{"formula": "SiO₂/4H-SiC stack with (0001) and (000-1) interfaces", "case": "C atom (bonded to 4 Si at 1.87 to 1.91 Å; 3.1 Å from the defect's centre; 0.7 Å into the 4H-SiC from the interface at the C face (000-1) of 4H-SiC) at Si on C's site (charge +1; spin moment 1 μB; 0.4 Å into the 4H-SiC from the interface at the C face (000-1) of 4H-SiC) in a stack", "xc": "HSE", "remark": "one small model of the interface", "IAO atomic charge of carbon in the electronic ground state [e]": -1.07}